Simulation summary

formula; system; theory; remark; initial-state chemical shift of the O 1s binding energy from its mean in the defect-free film [eV]; initial-state chemical shift of the O 1s XPS binding energy from the same atom's defect-free value [eV]
amorphous InGaZnO4 of low density (4.75 g/cm³); "O atom (bonded to 1 In, 1 Ga and 1 Zn; 3.48 Å from the defect) at interstitial H (charge -1; as a hydroxyl; nearest metals Zn at 2.4 Å, In at 2.6 Å, In at 2.6 Å, In at 2.9 Å and Zn at 3.2 Å)"; DFT-r2SCAN; "not checked against measurements; a learned potential made the glass; it may ionize in a larger cell; metals trap two of the electrons, and in HSE06 such forms are almost never as stable as charge +1; without the cell's charged background, about 0.2 eV higher per unit of positive charge; with the core hole its sign may differ"; -0.20; -0.06
amorphous In-Ga-Zn oxide (In:Ga:Zn = 5:1:3); "O atom (bonded to 2 In, 1 Ga and 1 Zn; 3.29 Å from the defect) at an O vacancy (charge 0; the missing O was bonded to 2 In, 1 Ga and 1 Zn; nearest metals Ga at 1.7 Å, Zn at 1.7 Å, In at 2.5 Å, In at 3.0 Å and Ga at 3.5 Å)"; DFT-r2SCAN; "not checked against measurements; a learned potential made the glass; with the core hole its sign may differ"; 0.08; -0.18